{"compound": "Ga4TeSe3", "system": "atomically thin sheet", "method": "PBE+D3(BJ)", "remark": "doubtful", "EA [eV]": 3.88}